formula  symmetry  theory  remark  result  experimental value
Re contact on GaAs (110)  -  r²SCAN with HSE06 band edges  this method failed a lab check: a barrier's change between two contacts on one III–V crystal; this method failed a lab check: a barrier's change between two nitrides or other such compounds on Si or Ge  electron barrier 0.387 eV; hole barrier 0.838 eV  Re on GaAs: Schottky barrier for electrons = 0.87 eV (film, 1e+16 carriers per cm³, MOCVD-grown GaAs, metal deposited in UHV, I-V)
Sn (101) [I41/amd]/HfMo2 (110) [Fd-3m]  -  r²SCAN+rVV10  -  work of separation 3.45 J/m²; shortest distance across 2.84 Å; contact potential -0.0334 eV  -
Nd2O2Se (01-11) [P-3m1]/Si (100) [Fd-3m], fit 4  -  r²SCAN+rVV10  -  work of separation 1.12 J/m²; shortest distance across 1.72 Å; interface dipole -1.51 eV  -
Mg (0001) [P63/mmc]/Bi2Te2Se (0001) [R-3m]  -  r²SCAN+rVV10  -  shortest distance across 2.93 Å; interface dipole -0.354 eV  -
Ag (111) [Fm-3m]/Zr3GeO8 (101) [I-42m]  -  r²SCAN+rVV10  -  shortest distance across 2.41 Å; interface dipole 0.664 eV  -
TiS2 (0001) [P-3m1]/Bi2TeO6 (110) [Cmce]  -  r²SCAN+rVV10  -  work of separation 0.318 J/m²; shortest distance across 1.51 Å; interface dipole -0.751 eV  -
Ti2N (110) [P42/mnm]/CuAlO2 (01-12) [R-3m] stack, fit 2  -  r²SCAN+rVV10 with HSE06 band edges  this method failed a lab check: a barrier's change between two metals on one substrate  electron barrier 1.16 eV; hole barrier 2.34 eV  -
MgAl2O4 (111) [Fd-3m]/RuSb2 (010) [Pnnm] heterojunction  -  r²SCAN+rVV10 with HSE06 band edges  -  valence offset (film less substrate) -3.54 eV; conduction offset (film less substrate) 3.20 eV  -
Fm-3m NbN(100) on Pm-3m CsBr(110), fit 2  -  r²SCAN+rVV10  this method failed a lab check: work of separation  work of separation 0.464 J/m²  -
Ba2CaP2  P21/c  r²SCAN+rVV10  -  volume 33 Å³/atom  -
Zr3GeO8 (001) [I-42m]/Sr3SiO (010) [Pnma]  -  r²SCAN+rVV10  -  work of separation 2.25 J/m²; shortest distance across 2.11 Å; interface dipole 2.84 eV  -
Ba2N2O11Ti6  Cm, no. 8  r²SCAN+rVV10  -  work of adhesion to Ag(111) by r2SCAN+rVV10 0.56 J/m²; wetting ratio with Ag(111) by r2SCAN+rVV10 0.24  -